Compound; Symmetry; System; Theory; Remark; Result
rhombohedral Sn2GeSi3N8; R3m, no. 160; Bi-on-Sn substitution (4-fold site), 1 in 4; r2SCAN; -; "cell length a 5.821 Å; cell parameter along the c axis 14.87 Å; mean dopant–neighbour distance over the 4 closest atoms 2.144 Å; ΔV_atom/V_atom 2.584 %"
tetragonal ZnHgMg2S4; I-42m, no. 121; -; WC; doubtful: it includes the strain energy of another functional's geometry; E_form -1.02 eV atom⁻¹
tetragonal Ga6CuSr; P4/mmm, no. 123; neutral Ga-site vacancy (next to 2 Cu and 3 Ga), 32-atom cell, from the pure elements; PBEsol; -; E_f 1.19 eV
orthorhombic Al3Ga5AsSb7; Pmm2, no. 25; Cd-on-Al substitution (site 2 of 3), 1 in 6; LDA; -; calculated HOMO-LUMO energy gap ΔEHL 0.000 eV
monoclinic Ta2ScLuO8; P2, no. 3; -; LDA; doubtful: it includes the strain energy of another functional's geometry; formation energy referenced to the P2/c phases of ScTaO4 and LuTaO4 15.05 meV atom⁻¹
monoclinic Al5Co2Rh2Ru; Cm, no. 8; -; r2SCAN; -; "cell length a 12.40 Å; b lattice parameter 4.128 Å; cell parameter along the c axis 5.063 Å; mass density 7.452 g cm⁻³; nearest-neighbor distance averaged over all atoms 2.486 Å; β angle of the conventional unit cell 105.7 °"
FeMn3; -; (0001)-oriented film, about 12 Å thick ({0001} on the underlying hexagonal axes); HISS; -; density of states within about 0.2 eV of the Fermi energy 0.461 states/eV per atom
tetragonal Sn4Pb2CaBaO12; P4/mmm, no. 123; -; SevenNet-0 (machine-learned potential); -; maximum phonon frequency at Γ (simulation cell) 779.9 1/cm
cubic Mn2NbHf; Fm-3m, no. 225; -; mBEEF; -; net magnetization 0.07 μB/atom
AuCuIn; I4mm; -; LDA; -; density of states within about 0.4 eV of the Fermi energy 0.301 states/eV per atom
tetragonal CaSr4Ba(110) surface; P4/mmm, no. 123; 13.3 Å film; BEEF-vdW; -; density of states within about 0.2 eV of the Fermi energy 1.434 states/eV per atom
CuTiO3; P-1; neutral Ti vacancy, 30-atom cell; HSE12s; -; "calculated HOMO-LUMO energy gap ΔEHL 1.578 eV; total spin magnetic moment of the cell 0.000 μB; maximum spin magnetic moment on a single atom 0.824 μB"
monoclinic Ga3InAsSb3; Cm, no. 8; -; HSE06; -; calculated band gap 0.00 eV
triclinic Ag2Te2Se; P-1, no. 2; -; PBEsol; -; density of states within about 0.4 eV of the Fermi energy 0.503 states/eV per atom
orthorhombic CuNaF3(001) surface; Pnma, no. 62; 5.4 Å film; PBEsol; doubtful: two programs disagree under PBEsol; net magnetization 0.16 μB/atom
triclinic NaPSe3(100) surface; P-1, no. 2; 17.6 Å film; r2SCAN; -; γ_surf 0.13 J/m²